{"compound": "interstitial F in amorphous InGaZnO4 of low density (5.53 g/cm³)", "system": "at a site where it rests at charge -1 as a fluoride ion, with F bonded to Zn at 1.92 Å, Zn at 2.02 Å, In at 2.39 Å, Fermi level at the conduction band minimum, against ½F2", "method": "HSE06 (relaxed in HSE06)", "remark": "a learned potential made the glass; not checked against measurements; one site in one model", "defect formation energy, q = -1 [eV]": -3.48}
{"compound": "4H-Ag", "space_group": "P63/mmc", "system": "r2SCAN structure", "method": "HSE06 + Boltzmann transport with a constant mean free path", "remark": "the same calculation in r2SCAN missed its lab check", "ordinary low-field Hall coefficient RH for B ∥ a at 295 K (negative for electrons) [×10⁻¹⁰ m³/C]": -0.784, "ordinary Hall resistivity per unit field ρH/B at 295 K for weak B along c (negative for electron-like conduction) [×10⁻¹⁰ m³/C]": -0.493, "low-field ordinary Hall constant at 295 K, averaged over field directions (positive if hole-like) [×10⁻¹⁰ m³/C]": -0.687}